Calculated properties

ordered Ga0.25Al0.75P (space group P-43m), iridium substitutional on aluminum (IrAl), atomically ordered alloy, each species in equilibrium with its pure elemental phase / HSE06 (remark: a hybrid suits this metal reservoir poorly; not checked against measurements) / formation energy at the VBM for charge state -2: 6.32 eV